First-principles data

According to r2SCAN+rVV10, Ba2Cd3Mo3O18Sr4 [P-3] has an energy separation to the next conduction band at the CBM of 0.10 eV, a minimum splitting between the top two valence bands near the VBM of 0.01 eV, an effective hole mass mh* along the direction of smallest mass of 1.31 m_0, a largest principal effective mass of holes of 1.37 m_0, an abs(Ev↑ − Ev↓) of 0.00 eV and an energy separation between the highest and second-highest valence bands at the VBM k-point of 0.06 eV.
At the r2SCAN meta-GGA level, CaO [P63/mmc] shows an energy separation to the next conduction band at the CBM of 1.24 eV, a minimum splitting between the top two valence bands near the VBM of 0.00 eV, an effective hole mass mh* along the direction of smallest mass of 1.52 m_0, a largest principal effective mass of holes of 1.58 m_0, an abs(Ev↑ − Ev↓) of 0.00 eV and an energy separation between the highest and second-highest valence bands at the VBM k-point of 0.00 eV.
At the r2SCAN+rVV10 level, GaHO2 [P63mc] shows an energy separation to the next conduction band at the CBM of 2.14 eV, a minimum splitting between the top two valence bands near the VBM of 0.00 eV, an effective hole mass mh* along the direction of smallest mass of 3.02 m_0, a largest principal effective mass of holes of 3.59 m_0, an abs(Ev↑ − Ev↓) of 0.00 eV and an energy separation between the highest and second-highest valence bands at the VBM k-point of 0.45 eV.
At the r2SCAN meta-GGA level, AlBeCuMgS4 [P21/c] shows an energy separation to the next conduction band at the CBM of 0.21 eV, a minimum splitting between the top two valence bands near the VBM of 0.00 eV, an effective hole mass mh* along the direction of smallest mass of 1.14 m_0, a largest principal effective mass of holes of 16.09 m_0, an abs(Ev↑ − Ev↓) of 0.00 eV and an energy separation between the highest and second-highest valence bands at the VBM k-point of 0.03 eV.
At the r2SCAN+rVV10 level, AuCs3I2 [P4/mmm] shows an energy separation to the next conduction band at the CBM of 1.90 eV, a minimum splitting between the top two valence bands near the VBM of 0.94 eV, an effective hole mass mh* along the direction of smallest mass of 0.82 m_0, a largest principal effective mass of holes of 0.96 m_0, an abs(Ev↑ − Ev↓) of 0.00 eV and an energy separation between the highest and second-highest valence bands at the VBM k-point of 1.04 eV.
According to r2SCAN meta-GGA, Al2CuLiS4 [I-4] has an energy separation to the next conduction band at the CBM of 0.34 eV, a minimum splitting between the top two valence bands near the VBM of 0.00 eV, an effective hole mass mh* along the direction of smallest mass of 4.99 m_0, a largest principal effective mass of holes of 8.91 m_0, an abs(Ev↑ − Ev↓) of 0.00 eV and an energy separation between the highest and second-highest valence bands at the VBM k-point of 0.08 eV.
According to r2SCAN+rVV10, K2O12Te3V [R-3m] has an energy separation to the next conduction band at the CBM of 0.56 eV, a minimum splitting between the top two valence bands near the VBM of 1.72 eV, an effective hole mass mh* along the direction of smallest mass of 6.63 m_0, a largest principal effective mass of holes of 14.59 m_0, an abs(Ev↑ − Ev↓) of 1.76 eV and an energy separation between the highest and second-highest valence bands at the VBM k-point of 1.78 eV.
At the r2SCAN meta-GGA level, AlAuO5Y2 [P31m] shows an energy separation to the next conduction band at the CBM of 0.58 eV, a minimum splitting between the top two valence bands near the VBM of 0.00 eV, an effective hole mass mh* along the direction of smallest mass of 0.74 m_0, an abs(Ev↑ − Ev↓) of 0.00 eV and an energy separation between the highest and second-highest valence bands at the VBM k-point of 0.76 eV.
According to r2SCAN meta-GGA, ordered ZnSe0.2S0.8 [I-4m2] has an energy separation to the next conduction band at the CBM of 1.25 eV, a minimum splitting between the top two valence bands near the VBM of 0.00 eV, an effective hole mass mh* along the direction of smallest mass of 0.66 m_0, a largest principal effective mass of holes of 1.18 m_0, an abs(Ev↑ − Ev↓) of 0.00 eV and an energy separation between the highest and second-highest valence bands at the VBM k-point of 0.00 eV.
At the r2SCAN+rVV10 level, Y6MoH6O6 [R-3] shows an energy separation to the next conduction band at the CBM of 1.25 eV, a minimum splitting between the top two valence bands near the VBM of 0.01 eV, an effective hole mass mh* along the direction of smallest mass of 5.44 m_0, a largest principal effective mass of holes of 5.53 m_0, an abs(Ev↑ − Ev↓) of 0.00 eV and an energy separation between the highest and second-highest valence bands at the VBM k-point of 0.14 eV.
According to r2SCAN meta-GGA, Al3Be2Li3S10Zn2 [Pna21] has an energy separation to the next conduction band at the CBM of 0.15 eV, a minimum splitting between the top two valence bands near the VBM of 0.00 eV, an effective hole mass mh* along the direction of smallest mass of 1.78 m_0, a largest principal effective mass of holes of 2.01 m_0, an abs(Ev↑ − Ev↓) of 0.00 eV and an energy separation between the highest and second-highest valence bands at the VBM k-point of 0.03 eV.
At the r2SCAN+rVV10 level, Dy6OsO12 [R-3] shows an energy separation to the next conduction band at the CBM of 4.16 eV, a minimum splitting between the top two valence bands near the VBM of 0.10 eV, an effective hole mass mh* along the direction of smallest mass of 4.62 m_0, a largest principal effective mass of holes of 4.66 m_0, an abs(Ev↑ − Ev↓) of 0.99 eV and an energy separation between the highest and second-highest valence bands at the VBM k-point of 0.29 eV.